Calculated properties

Calculations on an O atom (bonded to 3 In and 1 Ga at 1.96 to 2.23 Å) in InGaZnO4 (amorphous, low density, 5.53 g/cm³) (non-defective cell, melt-quench realization 8) with r²SCAN with semicore states (remark: such values missed their lab check; a learned potential made the glass) yield a quadrupole coupling C_Q of ¹⁷O of -1.84 MHz.
With HSE06 on r²SCAN geometries, we obtain for an O atom (bonded to 2 In and 1 Ga; to 3 In and 1 Ga without the defect; 3.55 Å from the defect) at interstitial H (charge +1; as a hydroxyl; nearest metals Ga at 2.3 Å, Zn at 2.5 Å, In at 2.5 Å, Ga at 2.6 Å and Zn at 2.9 Å) in amorphous mixed oxide of indium, gallium and zinc in the atomic proportions 2:1:2 (remark: such values missed their lab check; a learned potential made the glass) a quadrupole coupling C_Q of ¹⁷O of -4.70 MHz.
Calculations on an O atom (bonded to 2 In and 1 Ga at 1.88 to 2.19 Å) in amorphous mixed oxide of indium, gallium and zinc in the atomic proportions 1:1:2 (non-defective cell, melt-quench realization 2) with r2SCAN (remark: such values missed their lab check; a learned potential made the glass) yield a quadrupole coupling C_Q of ¹⁷O of 4.54 MHz and a field-gradient asymmetry η of 0.62.
Calculations on an O atom (bonded to 1 In, 1 Ga and 1 Zn at 1.84 to 2.27 Å) in amorphous mixed oxide of indium, gallium and zinc in the atomic proportions 2:1:1 (non-defective cell, melt-quench realization 1) with HSE06 on r²SCAN geometries (remark: such values missed their lab check; a learned potential made the glass) yield a quadrupole coupling C_Q of ¹⁷O of 3.96 MHz.
With HSE06 on r²SCAN geometries, we obtain for an O atom (bonded to 2 Ga and 1 Zn; 2.94 Å from the defect) at an O vacancy (charge 0; the missing O was bonded to 3 Ga; nearest metals Ga at 1.5 Å, Ga at 1.7 Å, Ga at 2.6 Å, Ga at 3.4 Å and Zn at 3.4 Å) in amorphous mixed oxide of indium, gallium and zinc in the atomic proportions 1:2:1 (remark: such values missed their lab check; a learned potential made the glass) a quadrupole coupling C_Q of ¹⁷O of 5.92 MHz.
With LAK on r²SCAN geometries, we obtain for an O atom (bonded to 2 In, 1 Ga and 1 Zn; 2.68 Å from the defect) at an O vacancy holding one H (charge -1; as H on metal; the missing O was bonded to 4 In; nearest metals In at 1.7 Å, In at 2.2 Å, In at 2.3 Å, In at 2.6 Å and In at 3.7 Å) in amorphous mixed oxide of indium, gallium and zinc in the atomic proportions 5:1:6 (remark: such values missed their lab check; a learned potential made the glass; it may ionize in a larger cell; metals trap two of the electrons, and in HSE06 such forms are almost never as stable as charge +1) a quadrupole coupling C_Q of ¹⁷O of 2.22 MHz.
With LAK on r²SCAN geometries, we obtain for an O atom (bonded to 3 In and 1 Ga; 2.89 Å from the defect) at an O vacancy holding one H (charge -1; as H on metal; the missing O was bonded to 2 In, 1 Ga and 1 Zn; nearest metals Ga at 1.9 Å, Zn at 1.9 Å, In at 2.1 Å, In at 2.3 Å and In at 3.7 Å) in amorphous In-Ga-Zn oxide (In:Ga:Zn = 3:1:2) (remark: such values missed their lab check; a learned potential made the glass; metals trap two of the electrons, and in HSE06 such forms are almost never as stable as charge +1) a quadrupole coupling C_Q of ¹⁷O of 3.57 MHz.
Calculations on an O atom (bonded to 3 Ga; 3.56 Å from the defect) (the lower in coupling of 2 such) at an O vacancy holding two H (charge 0; as two H on metals; the missing O was bonded to 3 Ga; nearest metals Ga at 1.8 Å, Ga at 1.8 Å, Ga at 2.5 Å, Ga at 3.1 Å and Ga at 3.5 Å) in Ga2O3 in the amorphous phase with LAK on r²SCAN geometries (remark: such values missed their lab check; a learned potential made the glass) yield a quadrupole coupling C_Q of ¹⁷O of 4.20 MHz.
With r2SCAN, we obtain for an O atom (bonded to 1 In and 3 Zn; 3.91 Å from the defect) at an O vacancy holding one H (charge +1; as H on metal; the missing O was bonded to 1 In, 2 Ga and 1 Zn; nearest metals Ga at 1.8 Å, Zn at 2.0 Å, Ga at 2.3 Å, In at 2.6 Å and In at 3.3 Å) in amorphous In-Ga-Zn oxide (In:Ga:Zn = 2:1:3) (remark: such values missed their lab check; a learned potential made the glass; the sign means little, as η is near 1) a quadrupole coupling C_Q of ¹⁷O of -3.13 MHz and a field-gradient asymmetry η of 0.93.